Simulation summary

Al(N(CH3)2)2I adsorbed on Al-terminated γ-TiAl(110) by r2SCAN+rVV10//rev-vdW-DF2 (remark: the same calculation in rev-vdW-DF2 missed its lab check on binding energies; the slab's lower magnetic state isn't used) -> harmonic ΔG_ads at 200 °C, 10 Pa -1.48 eV, harmonic ΔG_ads at 300 °C, 10 Pa -1.15 eV, harmonic ΔG_ads at 400 °C, 10 Pa -0.82 eV